Computed values

A substitutional iridium atom (Ir_C) in cubic diamond (carbon) (charge 0, spin 1/2, about C3v symmetry) was studied in HSE06, where its combined contribution of all carbon atoms to the net spin magnetisation equals 0.70 electrons and its combined contribution of all iridium atoms to the net spin magnetisation equals 0.30 electrons.
Within r2SCAN on HSE06 geometries, interstitial carbon paired with a carbon antisite on the silicon site (C_i–C_Si) in 4H-silicon carbide (4H polytype, charge -1, spin 1/2, on the quasi-cubic site of Si, about Cs symmetry) is found to have a combined contribution of all carbon atoms to the net spin magnetisation of 0.78 electrons and a combined contribution of all silicon atoms to the net spin magnetisation of 0.22 electrons.
A scandium dopant on a hafnium site paired with a carbon dopant on an oxygen site (Sc_Hf–C_O) in polar orthorhombic hafnium oxide (Pca2_1) (charge 0, spin 1/2, on the O site with 3 Hf at a mean 2.10 Å, about C1 symmetry) was studied in HSE06 (remark: this charge is never the stable one; the electron may be partly the host's own), where its combined contribution of all carbon atoms to the net spin magnetisation equals 0.62 electrons, its combined contribution of all hafnium atoms to the net spin magnetisation equals 0.13 electrons, its combined contribution of all oxygen atoms to the net spin magnetisation equals 0.23 electrons and its combined contribution of all scandium atoms to the net spin magnetisation equals 0.02 electrons.
Within DD-PBE0 on HSE06 geometries, C on O's site next to interstitial Li in alpha-quartz SiO2 (P3221) (charge 0, spin 1/2, about C1 symmetry) is found to have a combined contribution of all carbon atoms to the net spin magnetisation of 0.84 electrons, a combined contribution of all lithium atoms to the net spin magnetisation of 0.00 electrons, a combined contribution of all oxygen atoms to the net spin magnetisation of 0.12 electrons and a combined contribution of all silicon atoms to the net spin magnetisation of 0.04 electrons.
C on P's site next to Cd on In's site in zinc-blende InP (F-43m) (charge -1, spin 1/2, about C3v symmetry) was studied in HSE06, where its combined contribution of all carbon atoms to the net spin magnetisation equals 0.70 electrons, its combined contribution of all cadmium atoms to the net spin magnetisation equals 0.06 electrons, its combined contribution of all indium atoms to the net spin magnetisation equals 0.01 electrons and its combined contribution of all phosphorus atoms to the net spin magnetisation equals 0.24 electrons.
A carbon dopant on an oxygen site paired with a carbon dopant on an oxygen site (C_O–C_O) in beta-gallium oxide (charge +1, spin 1/2, on the O site with 3 Ga at a mean 1.91 Å and the O site with 3 Ga at a mean 1.91 Å, about Ci symmetry) was studied in PBEsol on HSE06 geometries, where its combined contribution of all carbon atoms to the net spin magnetisation equals 0.44 electrons, its combined contribution of all gallium atoms to the net spin magnetisation equals 0.31 electrons and its combined contribution of all oxygen atoms to the net spin magnetisation equals 0.25 electrons.
A phosphorus dopant on a silicon site paired with a carbon dopant on a nitrogen site (P_Si–C_N) in sinoite (disilicon dinitride oxide) (charge +1, spin 1/2, about C1 symmetry) was studied in PBEsol on HSE06 geometries, where its combined contribution of all carbon atoms to the net spin magnetisation equals 0.70 electrons, its combined contribution of all nitrogen atoms to the net spin magnetisation equals 0.16 electrons, its combined contribution of all oxygen atoms to the net spin magnetisation equals 0.10 electrons, its combined contribution of all phosphorus atoms to the net spin magnetisation equals 0.02 electrons and its combined contribution of all silicon atoms to the net spin magnetisation equals 0.03 electrons.
Within PBEsol on HSE06 geometries, a calcium dopant on a zirconium site paired with a carbon dopant on an oxygen site (Ca_Zr–C_O) in monoclinic zirconia (P2_1/c) (charge -1, spin 1/2, on the O site with 3 Zr at a mean 2.09 Å, about C1 symmetry) is found to have a combined contribution of all carbon atoms to the net spin magnetisation of 0.63 electrons, a combined contribution of all calcium atoms to the net spin magnetisation of 0.00 electrons, a combined contribution of all oxygen atoms to the net spin magnetisation of 0.25 electrons and a combined contribution of all zirconium atoms to the net spin magnetisation of 0.12 electrons.